1. a free-standing (110) film of 8 cation layers cut from monoclinic (P21/c) HfO2, at +1.5% biaxial strain, bare: r2SCAN+rVV10 (remark: not checked against measurements) in-plane stress along the cell's 5.33 Å edge (of the equally strained bulk crystal, positive if tensile) 4.22 GPa, in-plane stress perpendicular to the cell's 5.33 Å edge (of the equally strained bulk crystal, positive if tensile) 6.50 GPa, in-plane shear stress magnitude along the cell's 5.33 Å edge (of the equally strained bulk crystal) 0.01 GPa, surface stress along the cell's 5.33 Å edge (positive if tensile) -1.49 N/m, surface stress perpendicular to the cell's 5.33 Å edge (positive if tensile) 1.56 N/m, magnitude of the shear surface stress along the cell's 5.33 Å edge 0.15 N/m
2. amorphous InGaZnO<sub>4</sub>, O atom (neighbours Zn at 1.88 Å (which has 4 O), Zn at 1.98 Å (3 O), Zn at 2.04 Å (4 O), In at 2.49 Å (6 O); 2.61 Å from the defect) at an O vacancy holding one H (charge +1; as H on metal; the missing O was bonded to 1 In and 3 Zn; nearest metals Zn at 1.8 Å, Zn at 2.0 Å, In at 2.2 Å, Zn at 2.6 Å and Ga at 3.3 Å): r2SCAN ΔSCF (remark: not checked against measurements; a learned potential made the glass; without the cell's charged background, about 0.2 eV higher per unit of positive charge) core-level O 1s binding-energy shift (relative to its element's mean in the defect-free film) -0.18 eV
3. excess Ga atom in non-crystalline In<sub>2</sub>O<sub>3</sub>, Fermi level at the middle of the band gap: PBEsol on r2SCAN geometries (remark: not checked against measurements; a learned potential made the glass) most stable charge state 3 e
4. tetragonal Hf<sub>0.5</sub>Zr<sub>0.5</sub>O<sub>2</sub> (P42/nmc) with cation sites 6.25% occupied by La and O sites 1.56% vacant for compensation and 1.56% vacant uncompensated, zero stress, one Hf<sub>15</sub>Zr<sub>15</sub>La<sub>2</sub>O<sub>62</sub> special quasirandom structure (SQS): r2SCAN+rVV10 (remark: not checked against measurements; the tetragonal cell is distorted, and is tetragonal only on average; the cell is held, and may deform if free) mean optical permittivity 5.09
5. B2 RuAl (Pm-3m), r2SCAN structure: HSE06 + Boltzmann transport with a constant mean free path (remark: the same calculation in r2SCAN missed its lab check) apparent carrier density from the size of the mean Hall coefficient at 295 K 3.94 ×10²² cm⁻³, Hall mobility at 295 K per nm of mean free path 2.73 cm²/(V s)
6. gaseous Ti(NH2)2(NMe2), name: diamido(dimethylamido)titanium: binary-encounter-Bethe (BEB) theory on Hartree-Fock orbitals with an ωB97M-V threshold (remark: not checked against measurements; Hartree-Fock's electronic state may differ from DFT's) total electron-impact ionization cross section at 50 eV 15.8 Å², total electron-impact ionization cross section at 70 eV 16.8 Å², total electron-impact ionization cross section at 100 eV 16.5 Å², total electron-impact ionization cross section at 200 eV 13.3 Å², total electron-impact ionization cross section at 500 eV 7.91 Å², total electron-impact ionization cross section at 1000 eV 4.82 Å²
7. alpha-Al<sub>2</sub>O<sub>3</sub> (#167), Si<sub>Al</sub>-v<sub>O</sub> associate, global-minimum configuration found for each charge state: DD-r2SCAN (remark: the supercell may bias an open shell's anisotropy; not checked against measurements) slope of the formation energy with tensile biaxial strain in the (001) plane (charge -2, Fermi level at the valence band top) -567 meV/%, slope of the formation energy with tensile strain under uniaxial stress along [100] (charge -2, Fermi level at the valence band top, minimum over orientations) -275 meV/%, slope of the formation energy with tensile strain under uniaxial stress along [100] (charge -2, Fermi level at the valence band top, maximum over orientations) -83 meV/%
8. the gas-phase ligand exchange RuOF4 + SiH3N(CH3)2 → RuO(N(CH3)2)F3 + SiH3F: PW6B95-D3(BJ)//ωB97X-D3(BJ) (remark: not checked against measurements) activation enthalpy at 298 K (from separated reactants, singlet path) -99.1 kJ/mol
9. rutile cell of 8 TiO<sub>2</sub> formula units in which 2 Ga and 1 W occupy Ti sites, lowest-energy configuration found, relaxed to zero stress, space group C2, ideal rutile axes with a ≤ b, single domain at 0 K and constant strain: r2SCAN+rVV10 with PBEsol's Born charges and ε∞ (remark: this method missed its lab check; functionals disagree over twofold along one direction; functionals disagree on whether it's polar; the cell is polar, so this may be a frozen ferroelectric's response; undoped rutile TiO2 comes out much too soft) mean static permittivity 129, static permittivity along a 162, static permittivity along b 162, static permittivity along c 64.3
10. gas-phase dissociative attachment (e + ZnCl(OCH<sub>2</sub>CF<sub>3</sub>) → OCH<sub>2</sub>CF<sub>3</sub>⁻ + ZnCl): B2GP-PLYP-D3(BJ)//ωB97X-D3(BJ) (remark: not checked against measurements) thermochemical threshold energy at 0 K 1.27 eV
11. otherwise hydrogen-terminated GaN(0001) surface with one substitutional scandium atom on the nearest same-sublattice top-layer site not bonded to the reaction site, reaction NH3(g) + CH3* → NH2* + CH4(g) (exchange with a surface group; the molecule's H atom bonds to the surface group's C atom, and the rest of the molecule stays on the surface) at a surface Ga atom, 3/4 ML H, with an H-terminated Ga neighbour, 1.05 nm² supercell: r2SCAN+rVV10 (remark: the surface rearranged as it relaxed) Bader charge of the reacting Ga atom at the transition state 1.64 e, Bader charge of the reacting C atom at the transition state -0.48 e, Bader charge of the reacting N atom at the transition state -1.26 e, Bader charge of the reacting H atom at the transition state 0.34 e
12. CH3C(CH2)NH2 adsorbed on Rh(111): r2SCAN+rVV10//rev-vdW-DF2 (remark: the same calculation in rev-vdW-DF2 missed its lab check on binding energies; the slab's lower magnetic state isn't used) harmonic free energy of adsorption at 10 Pa (200 °C) -0.80 eV, harmonic free energy of adsorption at 10 Pa (300 °C) -0.51 eV, harmonic free energy of adsorption at 10 Pa (400 °C) -0.23 eV
13. interstitial F in amorphous In-Ga-Zn oxide (In:Ga:Zn = 5:1:3), mean over sites, Fermi level at the conduction band minimum, against ½F2: DD-PBE0 (remark: a learned potential made the glass; not checked against measurements) formation energy (charge -1) -3.16 eV
14. dissociative electron attachment to gas-phase SiCl<sub>3</sub>(OCH<sub>2</sub>CF<sub>3</sub>) yielding SiCl<sub>2</sub>(OCH<sub>2</sub>CF<sub>3</sub>)⁻ + Cl: r2SCAN-D4//ωB97X-D3(BJ) (remark: not checked against measurements) thermochemical threshold energy at 0 K 1.92 eV
15. 3C-SiC, Rh<sub>Si</sub>: hybrid DFT (HSE06) (remark: less sure for a partly filled d or f shell; a lower state may be missing) transition level above valence band (+1/0) 1.69 eV, transition level below conduction band (+1/0) 0.54 eV
16. saturated AlN(10-10) with one Al–NH<sub>2</sub> bond per topmost Al and one N–H bond per topmost N, band of the torsion of NH2 bonded to Al (mixed with the rock of NH2 bonded to Al; wag of NH2 bonded to Al; one mode per cell), cell area 0.9 nm²: r2SCAN+rVV10 share of the named motion in the band 34 %